Calculations on a Hg dopant on an In site (next to 4 Hf, 4 In and 4 Mg) in Hf2 In3 Mg1 (P4/mmm, No. 123) (Hg doping level: 3.7%) with GGA-PBEsol yield a density of states within about 0.4 eV of the Fermi level of 0.543 states/eV per atom.